DFT results

single Ir adatom at a square-microfacet (A-type) step on the Ru(0001) surface
functional: r2SCAN+rVV10
remark: the slab's magnetism may be an artefact
energy at the step's foot relative to the terrace: -1.296 eV

In₂O₃ bulk in Ia-3, etch reaction 1/2 In2O3(s) + 3 HCl(g) + PMe3(g) → InCl3(PMe3)(g) + 1.5 H2O(g)
functional: HSE06-D3(BJ)//r2SCAN+rVV10
remark: only r2SCAN+rVV10 has a lab check's verdict; the last uptake includes an O atom's return to its site
overall reaction energy per atom removed: -1.91 eV

clean Si(001)-2x1, Ge top layer, reaction N (adatom) + Ge (top layer) → N (top layer) + Ge (adatom) (an adatom's exchange into the top layer), A = 2.36 nm² per surface cell
functional: rev-vdW-DF2//r2SCAN+rVV10
remark: not checked against measurements
reaction energy: -0.86 eV
reaction energy (to the product, at the best site found): -0.99 eV

Zn/Zr co-substituted wurtzite Al₀.₇₅Sc₀.₂₅N with cation-site fractions of 8.33% Zn and 8.33% Zr, no applied stress, one SQS realization with cell contents Al₂₈Sc₁₂Zr₄Zn₄N₄₈, uniformly poled (one domain)
functional: r²SCAN
remark: not checked against measurements
elastic constant C11: 294 GPa
elastic constant C12: 143 GPa
elastic constant C13: 130 GPa
elastic constant C33: 209 GPa
elastic constant C44: 93 GPa

the gas-phase reaction Al(CH3CH(CH2)CH3)Cl2 → AlHCl2 + CH3C(CH2)CH3
functional: ωB97M-V//PBE0-D3(BJ)
remark: this method missed its lab check on main-group barriers
activation enthalpy at 298 K (one step): 118.5 kJ/mol

gas-phase dissociative ionization e⁻ + AlCl2(dmp) → AlCl(dmp)⁺ + Cl + 2 e⁻, dmp: 3-dimethylaminopropyl
functional: r2SCAN-D4//ωB97X-D3(BJ)
remark: not checked against measurements
thermochemical threshold energy at 0 K: 10.69 eV

freestanding (100)-oriented HfO₂ thin film 8 cation layers thick, cut from the ferroelectric orthorhombic Pca2_1 phase, polar axis along c, in-plane lattice parameters relaxed, areas refer to the as-cut cell, clean surfaces
functional: r2SCAN+rVV10
remark: not checked against measurements
spacing between cation layers 1 and 2 (counted from the surface, mean of both faces): 2.579 Å
spacing between cation layers 2 and 3 (counted from the surface, mean of both faces): 2.669 Å
spacing between cation layers 3 and 4 (counted from the surface, mean of both faces): 2.592 Å
spacing between cation layers 4 and 5 (counted from the surface, mean of both faces): 2.646 Å

InI₃⁻ production from (InI₃)2(g) by electron attachment with loss of neutral InI₃
functional: r2SCAN-D4//ωB97X-D3(BJ)
remark: not checked against measurements
thermochemical threshold energy at 0 K: -1.62 eV

gaseous SiCl3I, name: trichloroiodosilane
functional: binary-encounter-Bethe (BEB) theory on Hartree-Fock orbitals with an ωB97M-V threshold
remark: not checked against measurements
peak total electron-impact ionization cross section: 16.3 Å²
electron energy at the peak of the ionization cross section: 66 eV

a shorted capacitor of wurtzite Al0.67Sc0.33N (0001) between N-ended NbN(111) electrodes, 8 cation planes thick, ordered alloy with zigzag chains of the rarer cation, rock-salt NbN strained to fit the film, abrupt single-domain model
functional: PBEsol in Quantum ESPRESSO on r2SCAN+rVV10 geometries
remark: the same calculation in HSE06 missed its lab check; the electrode is strained by up to 5.0%; an electrode reconstructed
electron barrier (interface that the polarization points away from): 1.40 eV
electron barrier (interface that the polarization points toward): 1.29 eV
hole barrier (interface that the polarization points away from): 1.46 eV
hole barrier (interface that the polarization points toward): 1.57 eV

amorphous indium gallium zinc oxide with an atomic ratio of In:Ga:Zn = 3:1:2, Zn atom (bonded to 4 O at 1.87 to 2.04 Å), non-defective cell, melt-quench realization 5
functional: LAK on r2SCAN geometries
remark: such values missed their lab check; a learned potential made the glass
quadrupole coupling C_Q of ⁶⁷Zn: 24.4 MHz

Mo(CH₂CHCH₂)₄ (g) + 2 CH₃CH(CH₃)OH (g) = Mo (s) + 2 CH₃C(CH₃)O (g) + 4 CH₃CHCH₂ (g)
functional: CCSD(T) with measured sublimation enthalpies
reaction enthalpy at 298 K: -1.30 eV

bare W(110), reaction [C2H6N]* + HfI4 → I* + [C2H6N]HfI3 at a full inhibitor layer of bis(dimethylamino)dimethylsilane (bound by SiMe2(NMe2)2 → SiC4H12N* + C2H6N*; 1.3 per nm²), 1.48 nm² cell
functional: rev-vdW-DF2//r2SCAN+rVV10
remark: not checked against measurements
reaction energy (from the separated reactants to the adsorbed products): -1.31 eV
reaction energy (from the separated reactants to the separated products): -0.62 eV

fluorite calcium difluoride, vacancy-hydrogen pair (V_Ca–Hᵢ), lowest-energy configuration for each charge state
functional: HSE
remark: not checked against measurements
lowest principal value of the elastic dipole (positive if it expands the crystal) (charge -1, Fermi level at the valence band top): 3.6 eV
middle principal value of the elastic dipole (positive if it expands the crystal) (charge -1, Fermi level at the valence band top): 6.3 eV
highest principal value of the elastic dipole (positive if it expands the crystal) (charge -1, Fermi level at the valence band top): 6.7 eV

gaseous Si(NEtMe)(OMe)3, name: (ethylmethylamino)trimethoxysilane
functional: ωB97X-D3(BJ)
zero-point energy: 6.582 eV

a (001) superlattice of rutile TiO2 and SnO2, 1 and 1 cation planes in turn, stress-free, space group Cmm2, the ideal rutile cell's axes a ≤ b
functional: r2SCAN+rVV10
remark: not checked against measurements; undoped rutile TiO2 comes out much too soft
mean polar displacement of Ti along a: 0.000 Å
mean polar displacement of Ti along b: 0.000 Å
mean polar displacement of Ti along c: 0.113 Å